Computed values

* BeAsP (space group P21, No. 4): HSE06 hybrid DFT calculated band gap 1.72 eV